First-principles data

Formula; Space group; Functional; Result
TlAcTeO6; P-31c; r2SCAN; r2SCAN band gap without spin-orbit coupling 2.47 eV
LaCuAg2; C2/c; r2SCAN; "average Bader charge of La 1.45 e; average Bader charge of Cu -0.37 e; average Bader charge of Ag -0.54 e"